DFT results

DFT-PBEsol predicts that BaSc2HfO6 in Pmc21 has a V/N of 12 Å^3/atom.